Al3NP2 [P63mc], at 5 GPa by HSEsol → calculated smallest direct gap 0.900 eV
ordered HgS0.25Se0.5Te0.25 [Cmmm, #65], in the unit cell of Eu4SSe2Te by HSE06 → calculated band gap 0.00 eV
SnTiSc2N [P4/mmm, #123] by LDA (remark: doubtful: it includes the strain energy of another functional's geometry) → formation energy -1.39 eV per atom
NiCo3Mn4 [P4/mmm, #123] by r²SCAN → net magnetic moment 2.14 μB per atom